First-principles data

Formula & Case & Method & Remark & Areal density of contacts between oxygen in the film and cobalt in the electrode [per nm²] & Shortest O(film)–Co(electrode) distance [Å] & Mean contact distance between the film's oxygen and the electrode's cobalt atoms [Å] & Areal density of contacts between lead in the film and cobalt in the electrode [per nm²] & Shortest Pb(film)–Co(electrode) distance [Å] & Mean contact distance between the film's lead and the electrode's cobalt atoms [Å] \\
\hline
CoAl(001)/PbZr0.5Ti0.5O3(001)/CoAl(001) capacitor (P4mm film, Co-terminated electrodes) under short-circuit boundary conditions & 16 cation planes thick, ending in (Zr,Ti)O2 below and PbO above, ordered alloy, CsCl-type CoAl strained to fit the film, abrupt single-domain model, polarized away from the top interface, at the interface that the polarization points away from & r2SCAN+rVV10 & not checked against measurements & 6.3 & 1.80 & 1.82 & 6.3 & 2.49 & 2.49 \\